Simulation summary

TaFe4Ni (F-43m) by DFT (r2SCAN) => wavelength (dip in reflectance) 390 nm, reflectance (dip in reflectance) 45 %